DFT results

## surface reaction CH3CH(CH2)CH3(a) → CH3C(CH2)CH3(a) + H(a) on the Al termination of θ-CuAl2(001) in the presence of preadsorbed N (8.2 atoms per nm²), slab area 1.46 × 10⁻¹⁴ cm² per cell
harmonic transition-state theory on optB88-vdW//rev-vdW-DF2 results
remark: the same calculation in rev-vdW-DF2 missed its lab check on clean surfaces' barriers; the surface itself rearranges; the layer rearranges into a higher form than its reference, and a lower one may exist; the layer has a lower arrangement that the search missed; the search may have missed a lower arrangement of the layer; may include a further rebuilding of the surface
log10 of the forward rate constant in s⁻¹ at 200 °C: 4.8
log10 of the forward rate constant in s⁻¹ at 300 °C: 6.2
log10 of the forward rate constant in s⁻¹ at 400 °C: 7.2

## alpha-Al2O3, Pt at the Al position, spin-1/2 center with charge +2 and roughly C1 symmetry
PBEsol on HSE06 geometries results
total aluminum spin population: 0.01 electrons
total oxygen spin population: 0.68 electrons
total platinum spin population: 0.31 electrons

## hydroxylated monoclinic (-111) HfO2 with surface densities of 2.3 × 10¹⁴ cm⁻² terminal OH, 2.3 × 10¹⁴ cm⁻² bridging OH and 2.3 × 10¹⁴ cm⁻² H2O, N atom (bonded to 2 C and Hf; N-C 1.44 to 1.46 Å, N-Hf 2.04 Å) of intact adsorbed Hf(NMe2)4, adsorbate coverage of 0.76 per nm²
r2SCAN ΔSCF on r2SCAN+rVV10 geometries results
remark: its lab check passed, but had no case like this; at best metastable, as a reacted form is lower; a bond of the surface opens
binding energy Eb of the nitrogen 1s level with respect to the vacuum level of the surface without adsorbates (calibrated to one measured line): 402.39 eV

## wurtzite AlN, Ca–Zr complex (Ca_Al–Zr_Al), charge -1, spin 1/2, about Cs symmetry, nucleus: Al with 4 N at 1.87 to 1.92 Å, 3.0 Å from the atom with the most spin
hybrid DFT (HSE06) results
remark: the isotropic part lacks core polarization
smallest-magnitude principal value of the ²⁷Al hyperfine tensor: 32.2 MHz
aluminum-27 A-tensor principal value ranked second by magnitude: 32.9 MHz
largest-magnitude principal component of A(²⁷Al): 34.4 MHz

## Si4O5N2 on Si(001), Si dangling bond (backed by three Si, a model of the Pb1 centre) with As in place of the Si near the interface, 1.1 Å into the Si from interface 2
TASK results
remark: one site in one model; shallow levels aren't counted
equilibrium charge state for any Fermi level position in the Si gap: 0.00 e

## tungsten film growth reaction WO2Cl2(g) + 3 H2(g) → W(s) + 2 HCl(g) + 2 H2O(g)
RPBE//rev-vdW-DF2 results
remark: this method missed its lab check, putting depositions too far uphill
reaction energy (electronic): 0.99 eV
Gibbs free energy change at 200 °C for gaseous reactants and products each at 1 bar: 1.21 eV
Gibbs free energy change at 300 °C for gaseous reactants and products each at 1 bar: 1.18 eV
Gibbs free energy change at 400 °C for gaseous reactants and products each at 1 bar: 1.16 eV

## non-crystalline In–Ga–Zn oxide with [In]:[Ga]:[Zn] = 2:3:1, Zn atom (neighbours O at 1.96, 1.99, 2.04 and 2.18 Å; nearest metal Ga at 2.85 Å; 5.02 Å from the defect) at an O vacancy (charge +1; the missing O was bonded to 1 In and 2 Ga; nearest metals In at 1.4 Å, Ga at 2.0 Å, Ga at 2.4 Å, In at 3.3 Å and Zn at 3.5 Å)
HSE06 on r2SCAN geometries results
remark: a learned potential made the glass; this form is never the stable one in HSE06
local s spin magnetization inside the PAW sphere: 0.001 electrons
np↑ − np↓ within the atomic PAW sphere: 0.001 electrons
on-site d spin population (PAW sphere): 0.001 electrons

## Si on Ru's site in amorphous Ru80P20, mean over sites
RPBE on r2SCAN geometries results
remark: the same calculation in r2SCAN missed its lab check; a learned potential made the glass; sites were chosen for an easy hop of the host's atom
excess activation energy of vacancy-mediated hopping over Ru's own (hop barrier difference less vacancy binding): -0.46 eV

## non-crystalline In–Ga–Zn oxide with [In]:[Ga]:[Zn] = 4:1:1, O atom (bonded to 3 In and 1 Zn; 2.73 Å from the defect) at an O vacancy holding two H (charge +2; as one H on metal and a hydroxyl; the missing O was bonded to 3 In; nearest metals In at 2.1 Å, In at 2.1 Å, In at 2.2 Å, In at 3.0 Å and In at 3.5 Å)
HSE06 on r2SCAN geometries results
remark: such values missed their lab check; a learned potential made the glass; the structure isn't a minimum in HSE06
¹⁷O quadrupolar coupling constant C_Q: -1.65 MHz

## non-crystalline In–Ga–Zn oxide with [In]:[Ga]:[Zn] = 3:1:1, O atom (bonded to 2 In and 2 Zn; 3.37 Å from the defect) at interstitial H (charge +1; as a hydroxyl; nearest metals Ga at 2.4 Å, Zn at 2.4 Å, Zn at 2.7 Å, In at 3.0 Å and In at 3.2 Å)
DFT (r2SCAN) results
remark: such values missed their lab check; a learned potential made the glass
¹⁷O quadrupolar coupling constant C_Q: 1.50 MHz
electric field gradient asymmetry parameter: 0.51

## glassy Ga2O3, Ga atom (bonded to 4 O; to 5 O without the defect; 2.46 Å from the defect) at interstitial H (charge -1; as H on metal; nearest metals Ga at 1.5 Å, Ga at 2.5 Å, Ga at 2.8 Å, Ga at 3.0 Å and Ga at 3.2 Å)
DFT (r2SCAN) results
remark: not checked against measurements; a learned potential made the glass; usually not the lowest form at this charge; includes a lasting rearrangement of the glass; without the cell's charged background, about 0.2 eV higher per unit of positive charge; with the core hole its sign may differ
initial-state Ga 1s core-level binding energy shift relative to the Ga average in the defect-free film: 0.50 eV
initial-state Ga 1s core-level binding energy shift relative to the same atom in the defect-free structure: 0.26 eV

## α-cristobalite SiO2(101) with 4.9 single silanols per nm², band of the O-H stretch of weakly hydrogen-bonded OH bonded to Ga and Si (one mode per cell) at the reacting site after the step O-SiMe3* + GaMe3 → O-GaMe2* + SiMe4 (earlier: SiMe3(NMe2) binds at O-H and loses NMe2 as HNMe2), 1.6 nm² cell
DFT-PBEsol results
remark: not checked against measurements; the product may have lower forms
infrared intensity I⊥ (per cell, field perpendicular to the surface plane): 1.2 km/mol